Computed values

In(101)/SrZnO2(001) interface / r2SCAN+rVV10 with HSE06 band edges (remark: this method failed a lab check: a barrier's change between two metals on one substrate) / n-type Schottky barrier 0.45 eV / p-type Schottky barrier 3.41 eV
YPd3(100)/YSF(10-10) interface / r2SCAN+rVV10 with HSE06 band edges (remark: this method failed a lab check: a barrier's change between two metals on one substrate) / n-type Schottky barrier 1.20 eV / p-type Schottky barrier 2.33 eV
Pt2Si(100)/NiO(100) interface / r2SCAN+rVV10 with HSE06 band edges (remark: this method failed a lab check: a barrier's change between two metals on one substrate) / n-type Schottky barrier 2.90 eV / p-type Schottky barrier 1.72 eV
ScNiSi on ZnO(0001) / r2SCAN with HSE06 band edges (remark: this method failed its lab check) / n-type Schottky barrier -0.24 eV / p-type Schottky barrier 2.74 eV
V3S(110)/Ba2ZrO4(001) interface / r2SCAN+rVV10 with HSE06 band edges (remark: this method failed a lab check: a barrier's change between two metals on one substrate) / n-type Schottky barrier 0.54 eV / p-type Schottky barrier 4.07 eV
ScIr on diamond(111) / r2SCAN with HSE06 band edges (remark: this method failed its lab check) / n-type Schottky barrier 3.92 eV / p-type Schottky barrier 1.38 eV
interface between CoSn2 and F-terminated diamond(111) / r2SCAN with HSE06 band edges (remark: this method failed its lab check) / n-type Schottky barrier 0.81 eV / p-type Schottky barrier 4.49 eV
GdSb(100)/Ag2MoO4(110) interface / r2SCAN+rVV10 with HSE06 band edges (remark: this method failed a lab check: a barrier's change between two metals on one substrate; 4f levels left out) / n-type Schottky barrier 1.81 eV / p-type Schottky barrier 1.69 eV
interface between Fe and InAlAs2(001) / r2SCAN with HSE06 band edges (remark: this method failed a lab check: a barrier's change between two contacts on one III–V crystal; this method failed a lab check: a barrier's change between two nitrides or other such compounds on Si or Ge) / n-type Schottky barrier 0.70 eV / p-type Schottky barrier 0.66 eV
Au(001) in contact with ZrSiO4(100) / r2SCAN+rVV10 with HSE06 band edges / n-type Schottky barrier 2.56 eV
Sc3InN(111)/SrMg2Bi2(0001) interface / r2SCAN+rVV10 with HSE06 band edges (remark: this method failed a lab check: a barrier's change between two metals on one substrate) / n-type Schottky barrier 0.46 eV
interface between YGa2 and Ga2AsP(001) / r2SCAN with HSE06 band edges (remark: this method failed its lab check) / n-type Schottky barrier 0.96 eV / p-type Schottky barrier 0.85 eV